First-principles data

compound; space group; system; theory; remark; result
hydroxylated (-111)-oriented monoclinic HfO₂ surface with 2.3 × 10¹⁴ terminal and 2.3 × 10¹⁴ bridging OH per cm²; -; "band of the bend of OH bonded to two Hf (the highest in wavenumber of 5 such; one mode per cell) at the reacting site after the step O-H* + TiCl4 → O-TiCl3* + HCl, 1.3 nm² cell"; rev-vdW-DF2; "such values missed their lab check in r2SCAN+rVV10; the product may have lower forms"; harmonic wavenumber 1078 cm-1
α-cristobalite SiO2(101) with 4.9 single silanols per nm²; -; "band of the wag of CH2 bonded to C and N (mixed with the umbrella of CH3 bonded to C; 4 modes per cell) at the reacting site after the step O-H* + Hf(NEt2)4 → O-Hf(NEt2)3* + HNEt2, 1.6 nm² cell"; PBEsol; "not checked against measurements; the product may have lower forms; rough, from few k-points"; infrared intensity (per cell, summed over both in-plane directions) 130 km/mol
solid Fe(C9H10BN6)2 (C9H10BN6 has SMILES c1cnn([BH-](n2cccn2)n2cccn2)c1); -; molecular crystal, space group P42/ncm, 4 formula units per primitive cell; rev-vdW-DF2; -; "density 1.525 g/cm³; lattice constant a 16.888 Å; lattice constant c 7.358 Å; lowest optical phonon wavenumber at Γ 7 cm-1"
amorphous Si3N4 with 4.3 NH2 and 4.3 NH per nm²; -; band of the N-H stretch of weakly hydrogen-bonded NH bonded to Hf and two Si (one mode per cell) at the reacting site after the step N-H* + Hf(NMe2)4 → N-Hf(NMe2)3* + HNMe2, 1.2 nm² cell; PBEsol; "one small patch, and a learned potential made the glass; the product may have lower forms"; mean length of the stretching bonds 1.045 Å
CH3C(C)CH2 adsorbed on Al/Ru-terminated RuAl(110); -; -; rev-vdW-DF2; -; "net Bader charge on the adsorbate -0.74 e; work function change on adsorption (one adsorbate per 1.01 nm²) -0.52 eV; highest harmonic wavenumber of the adsorbate 3073 cm-1"
the gas-phase dissociative ionization e⁻ + W(CO)4(PMe3) → W(CO)4 + PMe3⁺ + 2 e⁻; -; -; B2GP-PLYP-D3(BJ)//ωB97X-D3(BJ); not checked against measurements; thermochemical threshold energy at 0 K 10.13 eV
α-Al2O3; R-3c; H on O's site, charge -2, 1 unpaired electron, H relaxed off the site, like an interstitial beside a vacancy, no free-carrier scattering, 1e20 defects/cm³; r²SCAN + T-matrix and Boltzmann transport; "this method missed its lab check on dopants that give free carriers; the defect's scattering is probably a little low; leaves out scattering by the defect's spin or reorientation"; "mean phonon-defect scattering rate from the force-constant change alone (2 THz) 5.5 ns⁻¹; mean phonon-defect scattering rate from the force-constant change alone (3 THz) 80 ns⁻¹; mean phonon-defect scattering rate from the force-constant change alone (4 THz) 240 ns⁻¹; mean phonon-defect scattering rate from the force-constant change alone (6 THz) 230 ns⁻¹; mean phonon-defect scattering rate from the force-constant change alone (8 THz) 180 ns⁻¹; mean phonon-defect scattering rate from the force-constant change alone (12 THz) 210 ns⁻¹"
hydrogen interstitial (H_i) in amorphous Sn-Zn oxide with Sn:Zn = 1:2; -; -; HSE06 (relaxed in HSE06); "a learned potential made the glass; not checked against measurements; the RPA puts such levels lower in energy; some of its traps are shallow in r2SCAN, and may ionise in a larger cell"; "standard deviation over sites of the transition level (+1/-1) 0.25 eV; standard deviation over sites of the transition level (+1/-1, after any downhill hop at each charge) 0.24 eV; standard deviation over sites of the transition level (+1/-1, counting only the hydride at -1) 0.25 eV"
Si; Fd-3m; Al on Si's site at the 90° Shockley partial, Burgers vector 1/6⟨112⟩, line along ⟨110⟩, glide plane (111), core structure: glide set, with the single-period reconstruction, one defect per 15.4 Å of line; HSE06 on r²SCAN geometries; not checked against measurements; "most stable charge state (at the core, Fermi level at mid-gap) -1 e; most stable charge state (in the bulk, Fermi level at mid-gap) -1 e; transition level above the bulk valence band (0/-1, at the core) 0.16 eV"
N1 Ta1; P-6m2, No. 187; cleavage along a (10-10) plane doped with Mo at Ta sites, WC-type structure, 2.95 Mo per nm² or 1 per 4 primitive cells of the plane, neutral cell, cut between atomic planes 1.70 Å apart, with N outermost on one side and Ta on the other; r²SCAN+rVV10 on r²SCAN geometries; "not checked against measurements; r2SCAN probably overstates the clean faces' magnetism"; "change in the rigid work of separation per Mo atom (from the pure crystal's) -1.44 eV; peak traction (in rigid separation, estimated at r2SCAN's peak opening) 60.2 GPa; relative change in the peak traction (from the pure crystal's, estimated at r2SCAN's peak opening) -7.3 %"
NbOI₂-structured monolayer HfOCl₂; -; in a form with no polar shift, on its own relaxed lattice; r²SCAN+rVV10; "not checked against measurements; it has no polar well"; energy relative to the polar form 0.0 meV per 8-atom cell
C2H4 adsorbed on Ge(100)-(2×1), with one H on each dimer atom; -; coverage 0.78 per nm², intact; ωB97M-V//r²SCAN+rVV10; "not checked against measurements; at best metastable, as a reacted form is lower in r2SCAN+rVV10"; adsorption energy (negative if bound) -0.20 eV
amorphous Ga2O3; -; O atom (bonded to 3 Ga at 1.82 to 2.13 Å), defect-free, quenched sample 8; LAK on r²SCAN geometries; "such values missed their lab check; a learned potential made the glass"; quadrupole coupling C_Q of ¹⁷O 5.87 MHz
monoclinic ZrO2; P21/c; Ca on Zr's site next to Ge on Zr's site, charge -2; r2SCAN; such values missed their lab check; "initial-state O 1s binding-energy shift from the perfect crystal (one atom 3.1 Å from the defect's centre, the highest in value of 3 sorts there) -0.24 eV; initial-state O 1s binding-energy shift from the perfect crystal (one atom 3.2 Å from the defect's centre) -0.77 eV; initial-state O 1s binding-energy shift from the perfect crystal (one atom 3.4 Å from the defect's centre, the lower in value of 2 sorts there) -1.09 eV; initial-state O 1s binding-energy shift from the perfect crystal (one atom 3.4 Å from the defect's centre, the higher in value of 2 sorts there) -0.10 eV; initial-state O 1s binding-energy shift from the perfect crystal (one atom 3.9 Å from the defect's centre, the lower in value of 2 sorts there) -0.69 eV; initial-state O 1s binding-energy shift from the perfect crystal (one atom 3.9 Å from the defect's centre, the higher in value of 2 sorts there) -0.11 eV"
single Mn atom adsorbed on Ta(110) at a biaxial strain of −3%; -; -; RPBE; not checked against measurements; hopping diffusion barrier in the easiest direction 0.274 eV
bare W(110); -; "band of the up-and-down vibration of H bonded to three W (mixed with the in-plane vibration of H bonded to three W; one mode per cell) at the reacting site after the step EtSH → SEt* + H* (EtSH dissociates at a bond to H), 1.1 nm² cell"; PBEsol; "such values missed their lab check in r2SCAN+rVV10; the product may have lower forms"; harmonic wavenumber 1244 cm-1
adsorbate-free Rh(111) surface; -; ordered monolayer of the sulfonic acid C4H10O3S (R-SO3H → RSO3* + ½ H2, R = butyl); optB88-vdW on rev-vdW-DF2 geometries; "not checked against measurements; a small difference, which magnifies errors"; "reaction energy per added molecule (on going from 3.22 to 4.02 per nm², negative if favourable) -1.5 eV; reaction energy per added molecule (on going from 4.02 to 4.60 per nm², negative if favourable) -2.0 eV"
h-BN; P63/mmc; vacancy of B next to interstitial H, at the measured lattice, charge -2, atom: B with 4 N at 1.53 to 1.64 Å, 3.0 Å from the defect; HSE06 ΔSCF on r²SCAN geometries; such values missed their lab check, which had only other elements; core-level B 1s binding-energy shift (relative to the perfect crystal) -1.70 eV
4H-SiC; P63mc; N on C's site next to S on C's site, 4H polytype, charge 0, spin 1/2, on the hexagonal site of C and the quasi-cubic site of C, about Cs symmetry, nucleus: C with 4 Si at 1.84 to 1.89 Å, 1.84 Å from the atom with the most spin; HSE06; "probably depends on the cell's size; rough, as it's sensitive to the k-mesh"; "isotropic ¹³C hyperfine coupling a 46.5 MHz; axial ¹³C hyperfine coupling b (A∥ = a + 2b) 1.18 MHz"
monoclinic (P21/c) Hf0.5Zr0.5O2 with Y on 3.12% of the cation sites and F on 1.56% of the anion sites; -; stress-free, one quasi-random Zr16Hf15YO63F cell; PBEsol; not checked against measurements; theoretical band gap (counting any defect levels) 3.8 eV
Si₀.₅Ge₀.₅(100)-(2 × 1) with singly H-capped dimer atoms and 3.3 × 10¹⁴ cm⁻² of H replaced by Cl; -; recoil ejection of Cl from the surface, kick along the outward normal to the Cl atom, which has 1 Cl-Si bond to the surface and is outermost, 1.22 nm² cell at 0 K, one trajectory after a recoil of 5.075 eV; r²SCAN molecular dynamics; -; "rise of the Cl (at 10.13 fs) 0.51 Å; rise of the Cl (at 22.36 fs) 1.04 Å; rise of the Cl (at 35.56 fs) 1.51 Å; rise of the Cl (at 53.16 fs) 2.00 Å; rise of the Cl (at 77.36 fs) 2.52 Å"
zinc-blende GaAs; F-43m; Mg on Ga's site next to interstitial H, charge -1, spin 1/2, about Cs symmetry, nucleus: As with 1 H at 1.71 Å, 3 Ga at 2.45 to 2.57 Å and 1 Mg at 2.58 Å, 1.71 Å from the atom with the most spin; PBEsol on HSE06 geometries; "this charge is never the stable one; not fully relaxed; the isotropic part lacks core polarization; in a test radical the isotropic part was over 25% off the all-electron value"; "isotropic ⁷⁵As hyperfine coupling a 511 MHz; axial ⁷⁵As hyperfine coupling b (A∥ = a + 2b) 17.7 MHz"
Si-doped AlSb (F-43m, 5.4×10²⁰ cm⁻³, 3.12% of Sb sites substituted); -; periodic array of neutral dopants, at the undoped r2SCAN+rVV10 lattice, no spin-orbit coupling; HSE06 on r²SCAN geometries; this method missed its lab check; "optical effective mass (undoped host with as many holes in rigid bands) 0.413 m_e; unscreened plasma energy (undoped host with as many holes in rigid bands) 1.34 eV"
the reaction Al(acac)I* → AlI* + acac* on Al-terminated Ni2Al3(10-11); -; acac: acetylacetonate; harmonic transition-state theory on rev-vdW-DF2; this method missed its lab check on barriers; "log10 of the forward rate constant in s⁻¹ (200 °C) 2.8; log10 of the forward rate constant in s⁻¹ (300 °C) 4.7; log10 of the forward rate constant in s⁻¹ (400 °C) 6.1; log10 of the backward rate constant in s⁻¹ (300 °C, per site at unit coverages) 5.5"
Aurivillius-phase SrBi₂Ta₂O₉; Cmc2₁, No. 36; Mn at the Bi position; HSE06; "a further charge may be stable; this method missed its lab check"; "highest stable charge 4 e; lowest stable charge -1 e"
gas-phase dissociative electron attachment e⁻ + NbHEt4 → NbHEt3 + C2H5⁻; -; -; B2GP-PLYP-D3(BJ)//ωB97X-D3(BJ); not checked against measurements; thermochemical threshold energy at 0 K 2.33 eV
Ru(0001)-(2×2)-O (hcp hollow, 1/4 ML); -; band of the Pt-C stretch of CH3 bonded to Pt (one mode per cell) at the reacting site after the step Pt(MeCp)Me3 → Pt(MeCp)Me2* + Me*, 1.0 nm² cell; r²SCAN+rVV10; "not checked against measurements; the product may have lower forms"; infrared intensity (per cell, field normal to the surface) 0.8 km/mol
Ni3 Si1; Pm-3m, No. 221; Cr at the Ni position, rich limits set by the pure elements or spontaneous vacancies, ignoring other compounds; r2SCAN; not checked against measurements; "solution energy (Ni-rich, Cr from bulk Cr) 0.72 eV; solution energy (Si-rich, Cr from bulk Cr) 0.14 eV"
Li on W's site in amorphous W4N; -; mean over sites; r2SCAN; "not checked against measurements; a learned potential made the glass"; substitution energy (against bulk Li and bulk W) 0.68 eV
Mo(110)-(2×1)-O surface, 0.5 ML O in threefold hollows; -; "band of the in-plane vibration of H bonded to three Mo (mixed with the up-and-down vibration of H bonded to three Mo; the higher in wavenumber of 2 such; one mode per cell) at the reacting site after the step H2S → SH* + H* (H2S dissociates at a bond to H), 1.1 nm² cell"; PBEsol; "such values missed their lab check in r2SCAN+rVV10; the product may have lower forms"; harmonic wavenumber 843 cm-1
N replacing O near the interface of an amorphous Al₂O₃ layer on amorphous InGaZn₄O₇; -; 2.3 Å into the amorphous Al2O3 from interface 1, at a site bonded to 4 Al; HSE06; "one site in one model; shallow levels aren't counted; includes a wider rearrangement of the stack; a more oxidized form may be more stable"; "stable charge with the Fermi level at the VBM of amorphous InGaZn4O7 5 e; stable charge with the Fermi level at the CBM of amorphous InGaZn4O7 -1 e"
Mo1 Si2; I4/mmm, No. 139; vacancy-mediated Zr diffusion, on Mo's site, paired with a vacancy of Mo, rich limits set by the pure elements or spontaneous vacancies, ignoring other compounds; PBEsol on r²SCAN geometries; "the same calculation in r2SCAN missed its lab check; may not be converged with the cell's size; an upper bound; diffusion in real samples may be far faster"; "activation energy of diffusion with equilibrium vacancies (Mo-rich) 9.73 eV; activation energy of diffusion with equilibrium vacancies (Si-rich) 7.93 eV"